crystal  symmetry  case  theory  remark  substitution energy [eV]
tetragonal WO3  P4/ncc, #130  Ir dopant on a W site (Ir_W), substituted fraction x = 1/8  r2SCAN  -  7.65
SrRh2Ga2  Cmme, #67  Si dopant on a Ga site (Si_Ga) (4-fold site), substituted fraction x = 1/12  r2SCAN  -  -0.26
Ga7P4As3  Imm2, #44  Al dopant on a Ga site (Al_Ga) (next to 3 As and 1 P), substituted fraction x = 1/14  LDA  doubtful: it includes the strain energy of another functional's geometry  -0.32
ZrGe2Si3N8  Imm2  As substituting for N (next to 1 Ge and 3 Si), 1 in 16  vdW-DF-cx  doubtful: it includes the strain energy of another functional's geometry  3.82
1T-VSe2  -  Sb dopant on a Se site (Sb_Se), substituted fraction x = 1/18  r²SCAN+D3(BJ)  doubtful: it includes the strain energy of another functional's geometry  1.49
stannite Cu2ZnSiTe4  I-42m  Ag substituting for Cu, 1 in 8  HSE06  -  0.28
CuBS2  I-42d  Au substituting for Cu, 1 in 8  PBEsol  -  1.40
La2IrPt3Si4  P-4m2, #115  Ga dopant on a Pt site (Ga_Pt) (4-fold site), substituted fraction x = 1/12  HSE06  doubtful: it includes the strain energy of another functional's geometry  1.78
Mg4LaZn8  C2/m, #12  Cd dopant on a Mg site (Cd_Mg), substituted fraction x = 1/8  vdW-DF  doubtful: it includes the strain energy of another functional's geometry  0.12
ScInGaN3  Cc, #9  Y dopant on a Sc site (Y_Sc), substituted fraction x = 1/6  vdW-DF3-opt1  doubtful: it includes the strain energy of another functional's geometry  0.50
γ-Ni2SiO4  -  Na dopant on a Ni site (Na_Ni), substituted fraction x = 1/16  r²SCAN+rVV10  -  -0.15
chalcopyrite CdGeAs2  -  In dopant on a Ge site (In_Ge), substituted fraction x = 1/8  r²SCAN+D3(BJ)  doubtful: it includes the strain energy of another functional's geometry  0.16
In8N3As5  Pmm2, #25  P dopant on an As site (P_As) (site 1 of 3), substituted fraction x = 1/10  PET-MAD-S 1.6 (machine-learned potential)  -  0.00
ZrGeO4  I41/a  Sn substituting for Ge, 1 in 4  PET-OMat-S (machine-learned potential)  -  0.67
MoCr4Pt  F-43m, #216  Fe dopant on a Cr site (Fe_Cr), substituted fraction x = 1/16  r2SCAN  doubtful  0.09
SrTa4O11  P6322, #182  Sb dopant on a Ta site (Sb_Ta) (site 1 of 2), substituted fraction x = 1/8  LDA  doubtful: it includes the strain energy of another functional's geometry  5.12
WP2  C2/m  Y substituting for W, 1 in 12  TM  doubtful: it includes the strain energy of another functional's geometry  0.41
LuTlS2  R-3m  Cd substituting for Tl, 1 in 7  r2SCAN  -  1.32
TaNi6Ga  P4/mmm, #123  W dopant on a Ta site (W_Ta), substituted fraction x = 1/4  r²SCAN+SOC  doubtful: it includes the strain energy of another functional's geometry  1.37
Cu3NbSeTe3  R3m, #160  Sb dopant on a Se site (Sb_Se), substituted fraction x = 1/4  r2SCAN  -  2.01
HfAuIn  P-6m2, #187  Ag dopant on an Au site (Ag_Au), substituted fraction x = 1/12  r2SCAN  -  0.67
Pd13Al9  P-3m1  In substituting for Al (site 1 of 3), 1 in 18  r2SCAN  -  0.77
BaSb2B2O7  R32, #155  As dopant on a Sb site (As_Sb), substituted fraction x = 1/8  MACE-MPA-0+D3(BJ) (machine-learned potential)  -  0.18
HfMn8Al3  P3m1, #156  Zn dopant on an Al site (Zn_Al) (next to 3 Al, 1 Hf and 12 Mn), substituted fraction x = 1/9  r2SCAN  doubtful: the cells may be in different spin or electronic states, so their differences needn't come from the stated change  0.50
BeHfSi  P63/mmc, #194  Sn dopant on a Si site (Sn_Si), substituted fraction x = 1/24  r2SCAN  -  2.01
ordered Ga0.6Al0.4P  C2, #5  Si dopant on a P site (Si_P) (site 3 of 3), substituted fraction x = 1/15  r²SCAN+SOC  -  2.43
Ti2Ag  I4/mmm, #139  Cd dopant on a Ti site (Cd_Ti), substituted fraction x = 1/18  LDA  doubtful: it includes the strain energy of another functional's geometry  0.46
Zr3V3C  Fd-3m, #227  N dopant on a C site (N_C), substituted fraction x = 1/4  PBEsol  -  -2.51
Cu6MnO8  I4/mmm, #139  Li dopant on a Cu site (Li_Cu), substituted fraction x = 1/12  r2SCAN  -  -2.34
Ti5Nb3N8  P-1  V substituting for Nb (site 1 of 2), 1 in 6  r2SCAN  -  -0.38
Fe6Co5Pd  P-3m1, #164  Au dopant on a Co site (Au_Co) (site 3 of 3), substituted fraction x = 1/15  PET-OMat-S (machine-learned potential)  -  1.08
CaAgBi  Cmc21, #36  Cd dopant on an Ag site (Cd_Ag), substituted fraction x = 1/8  PET-OMAD-S (machine-learned potential)  -  0.27